First-principles data

Compound	Symmetry	System	Method	Remark	Result
monoclinic HfO2	P21/c	Mg on Hf's site next to Y on Hf's site, charge -1, atom: Mg with 7 O at 2.03 to 2.29 Å, part of the defect	HSE06 ΔSCF on r2SCAN geometries	such values missed their lab check, which had only other elements; the frozen core may make Mg's shifts 10 to 20% too large	Mg 2p core-level binding energy shift relative to substitutional Mg on the Hf site in charge state -2 0.51 eV
m-ZrO2	-	Mg_Zr–Ta_Zr, charge -1, atom: Mg with 7 O at 2.01 to 2.61 Å, part of the defect	r2SCAN ΔSCF	such values missed their lab check, which had only other elements; the frozen core may make Mg's shifts 10 to 20% too large	Mg 2p core-level binding energy shift relative to substitutional Mg on the Zr site in charge state -2 0.15 eV; initial-state component of the Mg 2p XPS chemical shift, referenced to magnesium substituting for zirconium in the -2 charge state 0.15 eV; final-state screening term in ΔE_B(Mg 2p) relative to Mg_Zr(q = -2) 0.00 eV
tetragonal SrTiO3	-	Mg_Ti–Nb_Ti, charge -1, atom: Mg with 6 O at 2.01 to 2.03 Å, part of the defect	HSE06 ΔSCF on r2SCAN geometries	such values missed their lab check, which had only other elements; the frozen core may make Mg's shifts 10 to 20% too large	Mg 2p core-level binding energy shift relative to substitutional Mg on the Ti site in charge state -2 0.00 eV
4H-SiC	P63mc	Mg on Si's site next to a vacancy of C, 4H polytype, charge 0, on the C site with 4 Si at 1.88 to 1.90 Å and the Si site with 4 C at 1.88 to 1.89 Å, atom: Mg with 3 C at 2.08 to 2.10 Å, part of the defect	HSE06 ΔSCF on r2SCAN geometries	such values missed their lab check, which had only other elements; the frozen core may make Mg's shifts 10 to 20% too large	Mg 2p core-level binding energy shift relative to substitutional Mg on the Si site in charge state -2 1.70 eV
MgO	Fm-3m	Ga_Mg–v_O, charge -1, atom: Mg with 5 O at 2.10 to 2.14 Å, 2.1 Å from the defect	PBEsol ΔSCF on r2SCAN geometries	such values missed their lab check, which had only other elements; the frozen core may make Mg's shifts 10 to 20% too large; less sure, as charge may have moved towards the hole	binding-energy shift of the Mg 2p photoemission peak from its position in the defect-free material -1.07 eV
3C-GaP	-	Mg_Ga–Si_Ga, charge 0, atom: Mg with 4 P at 2.45 to 2.50 Å, part of the defect	HSE06 ΔSCF on r2SCAN geometries	such values missed their lab check, which had only other elements; one k-point can split like atoms by about 0.3 eV; the frozen core may make Mg's shifts 10 to 20% too large	Mg 2p core-level binding energy shift relative to substitutional Mg on the Ga site in charge state -1 0.38 eV
alpha-Al2O3	R-3c	Ga_Al–Mg_Al, charge -1, atom: Mg with 6 O at 1.94 to 2.09 Å, part of the defect	HSE06 ΔSCF on r2SCAN geometries	such values missed their lab check, which had only other elements; the frozen core may make Mg's shifts 10 to 20% too large	Mg 2p core-level binding energy shift relative to substitutional Mg on the Al site in charge state -1 0.02 eV
zinc-blende GaAs	F-43m	As on Ga's site next to Mg on Ga's site, charge +1, atom: Mg with 4 As at 2.52 to 2.59 Å, part of the defect	PBEsol ΔSCF on r2SCAN geometries	such values missed their lab check, which had only other elements; one k-point can split like atoms by about 0.3 eV; the frozen core may make Mg's shifts 10 to 20% too large	Mg 2p core-level binding energy shift relative to substitutional Mg on the Ga site in charge state -1 0.51 eV
BN	F-43m	C_N–Mg_B, charge 0, atom: Mg with 3 N at 1.83 Å and 1 C at 1.91 Å, part of the defect	HSE06 ΔSCF on r2SCAN geometries	such values missed their lab check, which had only other elements; the frozen core may make Mg's shifts 10 to 20% too large; less sure, as charge may have moved towards the hole	Mg 2p core-level binding energy shift relative to substitutional Mg on the B site in charge state -1 1.78 eV